Computed values

According to r2SCAN+rVV10, AcRbGeSe₄ (P2₁/m) has a formation energy per atom of -1.42 eV per atom.
At the r2SCAN+rVV10 level, C₆H₂KN₃O₇ (P2₁/m) shows an electron effective mass along the b axis of 5.2 m0, an electron effective mass at 14° from the a axis of 5.5 m0 and an effective mass of electrons at an angle of 14° to the normal of the ab plane of 11 m0.
According to r2SCAN, FePdPtAu (P4mm) has a K0 of 184 GPa.
At the r2SCAN+rVV10 level, the thallium chromium uranium selenide Tl₃Cr₂USe₆ (C2/m) shows a Bader partial charge averaged over Tl sites of 0.52 e, a Bader partial charge averaged over Cr sites of 1.21 e, a Bader partial charge averaged over U sites of 1.92 e and a Bader partial charge averaged over Se sites of -0.98 e.
According to r2SCAN, the 155Gd Mössbauer spectrum of Gd3Ni6Ga2 (Im-3m) has a δ(Gd) relative to the SmPd₃ source of 0.14 mm/s, a Gd quadrupole coupling constant of 6.46 mm/s, a gadolinium electric field gradient (Vzz) of 14.7 ×10²¹ V/m² and a quadrupole asymmetry parameter for gadolinium of 0.00.
According to r2SCAN, the lanthanum iridium antimonide La₃Ir₃Sb₄ (I4̄3d) has a CIELAB lightness L* of 69, a color coordinate a* of -6, a b* value of -1 and a C*ab of 6.
At the r2SCAN level, cubic barium titanate shows a Bader partial charge averaged over Ba sites of 1.57 e, a Bader partial charge averaged over Ti sites of 2.32 e and a Bader partial charge averaged over O sites of -1.30 e.
According to r2SCAN, alpha-zirconium tetrafluoride has an electron DOS effective mass of 2.6 m0, an electron effective density of states (Nc) at 300 K of 1.1e+20 cm^-3, an energy separation between the two lowest conduction bands of 0.19 eV, a hole eff. mass of 4.6 m0, a mh* (DOS) of 8.9 m0 and an effective valence band density of states (300 K) of 6.6e+20 cm^-3.
At the r2SCAN shifted to the HSE06 gap level, BiSF (P6₃mc) shows a n(E ⊥ c) at 589 nm of 2.75 and an index of refraction for c-polarized light (589 nm) of 2.94.
According to r2SCAN+U, BiFeB₂O₆ (R3̄) has a mean Fe spin magnetic moment including the spin polarization it induces of 5 μ_B.
According to r2SCAN shifted to the HSE06 gap, the strontium calcium silver phosphide SrCaAg₂P₂ (P3̄m1) has a static refractive index n(0) of 3.29, a high-frequency dielectric constant of 10.8, a real part of the complex refractive index at 589 nm of 3.89, an optical birefringence (λ → ∞) of 0.478, a double refraction for 589 nm light of 0.378 and an energy at which direct absorption first reaches 1 per micrometre of 0.94 eV.
At the r2SCAN+rVV10 level, MoTa₄OSe₉ (R3m) shows a per-atom electron population of the occupied Se(4p) states of 4.2 and a mean energy of the filled selenium 4p states measured from the Fermi level of -3.25 eV.
According to r2SCAN, the calcium actinium zirconium oxide CaAc₂ZrO₆ (P2₁/c) has an electron band mass of 1.70 m0.
According to r2SCAN, the chromium molybdenum sulfide CrMoS₄ (P6̄m2) has a mean Cr spin magnetic moment including the spin polarization it induces of 1.22 μ_B.
At the r2SCAN level, intermetallic Mg₃PdAu (Cmcm) shows a Drude plasma frequency of 6.66 eV, an RMS Fermi velocity of 10.2 ×10⁵ m/s, a ρλ of 11.8 ×10⁻¹⁶ Ω m², a ħω_p,min of 5.48 eV, a highest plasma frequency ωp in any direction of 7.25 eV and a product of bulk resistivity and mean free path (ρ0λ) along the optimal axis of 10.0 ×10⁻¹⁶ Ω m².
According to r2SCAN, Mg3Cd(CO3)4 (R32) has an energy spacing of the two uppermost valence bands of 0.09 eV.
At the r2SCAN+U level, the silver copper cobalt fluoride Ag₂CuCoF₆ (P2₁/c) shows a per-atom electron population of the occupied Ag(4d) states of 10, an occupied Ag 4d band centre relative to the VBM of -1.41 eV, a per-atom electron population of the occupied Cu(3d) states of 9.1, an occupied Cu 3d band centre relative to the VBM of -2.46 eV, a per-atom electron population of the occupied Co(3d) states of 7.1 and an occupied Co 3d band centre relative to the VBM of -2.92 eV.
At the r2SCAN level, the sodium erbium oxide NaErO₂ (R3̄m) shows a formation energy per atom of -3.12 eV per atom.
At the r2SCAN+rVV10 level, the potassium lead mercury iodide K₂PbHgI₆ (P1) shows an E_hull of 56 meV atom⁻¹, a cohesive energy (E_coh) of 2.39 eV per atom, a mass per unit volume of 4.72 g/cm^3 and an energy of formation including the spin-orbit interaction of -0.916 eV per atom.
According to r2SCAN+rVV10, Rb2ZnCl4 (Pnma) has a Bader partial charge averaged over Rb sites of 0.88 e, a Bader partial charge averaged over Zn sites of 1.15 e and a Bader partial charge averaged over Cl sites of -0.73 e.
At the r2SCAN level, HfRb₂TeO₆ (Fm3̄m) shows a per-atom electron population of the occupied Rb(4p) states of 5.9, an occupied Rb 4p band centre relative to the VBM of -8.07 eV, a per-atom electron population of the occupied Hf(5d) states of 1.8, an occupied Hf 5d band centre relative to the VBM of -3.26 eV, a per-atom electron population of the occupied Te(5s) states of 0.7 and an occupied Te 5s band centre relative to the VBM of -9.58 eV.
According to r2SCAN, intermetallic ZnIn₂Sn (P4/mmm) has a zinc 3d density of states at the Fermi energy per eV per zinc atom of 0.007, an indium 5s density of states at the Fermi energy per eV per indium atom of 0.14, an indium 5p density of states at the Fermi energy per eV per indium atom of 0.26, a tin 5s density of states at the Fermi energy per eV per tin atom of 0.079 and a tin 5p density of states at the Fermi energy per eV per tin atom of 0.49.
According to r2SCAN, intermetallic La₇Rh₄Pd (Cm) has a ρ × λ (worst axis) of 27.6 ×10⁻¹⁶ Ω m².
According to r2SCAN, intermetallic Mg₂HfZr (P2₁/m) has a computed band gap in the presence of spin-orbit coupling of 0.00 eV.
At the HSE06 level, the lithium lanthanum chromium oxide LiLa₂CrO₆ (P1̄) shows a magnitude of the largest Cr magnetic moment within atomic spheres of 0.78 μ_B.
According to r2SCAN, ScIr2Al (P4/mmm) has a magnitude of CQ(Al) of 3.30 MHz and a position of the highest-frequency peak in the aluminum NQR spectrum of 0.991 MHz.
According to r2SCAN, intermetallic RhAg₂Zn₃ (Cmmm) has a ρ × λ (worst axis) of 16.2 ×10⁻¹⁶ Ω m².
At the r2SCAN shifted to the HSE06 gap level, the cesium americium oxide Cs₅AmO₆ (C2/m) shows a static refractive index n(0) of 1.95, a high-frequency dielectric constant of 3.79, a real part of the complex refractive index at 589 nm of 1.83, an optical birefringence (λ → ∞) of 0.019, a double refraction for 589 nm light of 0.120 and an energy at which direct absorption first reaches 1 per micrometre of 1.98 eV.
At the r2SCAN+rVV10 level, C₄H₄ClN₃ (P2₁/c) shows an a-axis electron effective mass of 4.7 m0 and an electron effective mass along the b axis of 36 m0.
At the r2SCAN+rVV10 level, La4SnTeSe2 (Imma) shows a K0 of 63 GPa.
At the r2SCAN level, the magnesium zinc aluminum oxide Mg₁₄ZnAlO₁₆ (Pmmm) shows a daylight transmittance of a 10 nm film of 91 %, a hyperbolic bandwidth of 1.14 eV and a mean interband ε″ (800–2500 nm) of 0.15.
At the r2SCAN level, the calcium bismuth tantalum oxide CaBiTaO₆ (P3̄1c) shows a formation energy per atom of -2.31 eV per atom.